Computed values

According to DFT-PBE, GeO6Ti2 (C2) has a volume of 18.3 Å³ per atom.
At the PET-OMat-S (machine-learned potential) level, Mg2S5SeZn4 (P3m1) (remark: without LO-TO splitting) shows a highest zone-center phonon frequency of 391 cm⁻¹.